Simulation summary

compound & symmetry & system & functional & remark & A$_{iso}$(⁷⁵As) [MHz] & ⁷⁵As anisotropic hyperfine constant b (A∥ = a + 2b) [MHz] \\
\hline
zinc-blende GaAs & F-43m & Ga on As's site next to N on As's site, charge +1, spin 1/2, about C1 symmetry, nucleus: As with 4 Ga at 2.45 to 2.47 Å, 3.83 Å from the atom with the most spin & HSE & the isotropic part lacks core polarization; in a test radical the isotropic part was over 25% off the all-electron value & 29.1 & 17.6 \\